{"compound": "LiGaN", "space_group": "P-3m1", "system": "gap: HSE06, wavelength: 225, period: 100, width: 30, height: 150", "method": "r2SCAN with the gap of HSE06, with independent particles", "refractive index n of the film at 225 nm": 2.96, "imaginary refractive index k of the film at 225 nm": 0.92}